Q: What does r²SCAN+rVV10 shifted to the HSE06 gap give for C10H8ClMnN3O2 in P-1?
A: The long-wavelength index of refraction is 1.75, the high-frequency dielectric constant is 3.06, the n at 589 nm is 1.79, the Δn(λ → ∞) is 0.343, the birefringence (λ = 589 nm) is 0.387 and the Vd is 26.

Q: What does r²SCAN+rVV10 shifted to the HSE06 gap give for Ga2InRbCl8 in P-3?
A: The long-wavelength index of refraction is 1.74, the high-frequency dielectric constant is 3.02, the n at 589 nm is 1.78, the Δn(λ → ∞) is 0.031, the birefringence (λ = 589 nm) is 0.035 and the Vd is 27.

Q: What does r²SCAN shifted to the HSE06 gap give for W3HfRb2O12 in R-3m?
A: The long-wavelength index of refraction is 2.11, the high-frequency dielectric constant is 4.46, the n at 589 nm is 2.20, the Δn(λ → ∞) is 0.044, the birefringence (λ = 589 nm) is 0.044 and the Vd is 17.

Task: estimate the r²SCAN shifted to the HSE06 gap result for Cs2RbFeC6N6 in P21/c.
Answer: long-wavelength index of refraction 1.57, high-frequency dielectric constant 2.46, n at 589 nm 1.59, Δn(λ → ∞) 0.015, birefringence (λ = 589 nm) 0.015 and Vd 41

Task: estimate the r²SCAN+rVV10 shifted to the HSE06 gap result for C4H12CuN2O6 in C2/c.
Answer: long-wavelength index of refraction 1.60, high-frequency dielectric constant 2.56, n at 589 nm 1.62, Δn(λ → ∞) 0.112, birefringence (λ = 589 nm) 0.117 and Vd 55

Q: What does r²SCAN shifted to the HSE06 gap give for Rb2Pu3AsO12 in P1?
A: The long-wavelength index of refraction is 2.07, the high-frequency dielectric constant is 4.29, the n at 589 nm is 2.29, the Δn(λ → ∞) is 0.144, the birefringence (λ = 589 nm) is 0.344 and the direct-transition absorption onset at α = 1 × 10⁴ cm⁻¹ is 2.18 eV.

Task: estimate the r²SCAN+rVV10 shifted to the HSE06 gap result for TiBa2Se4 in P21/m.
Answer: long-wavelength index of refraction 2.43, high-frequency dielectric constant 5.92, n at 589 nm 2.66, Δn(λ → ∞) 0.028, birefringence (λ = 589 nm) 0.071 and direct-transition absorption onset at α = 1 × 10⁴ cm⁻¹ 2.82 eV

Task: estimate the r²SCAN+U shifted to the HSE06 gap result for K3MgV2F9 in P-3m1.
Answer: long-wavelength index of refraction 1.48, high-frequency dielectric constant 2.18, n at 589 nm 1.48, Δn(λ → ∞) 0.000, birefringence (λ = 589 nm) 0.000 and Vd 82